DFT results

VMoB2 (space group Cc) / GAM (remark: doubtful: it includes the strain energy of another functional's geometry) / relative energy vs. Amm2 ordering: 19.11 meV atom⁻¹
GaSc2N3 (space group Cmcm), Cmcm ordering, 44% unlike pairs / HSE06 hybrid DFT (remark: doubtful: it includes the strain energy of another functional's geometry) / relative energy vs. Amm2 ordering: -26.77 meV atom⁻¹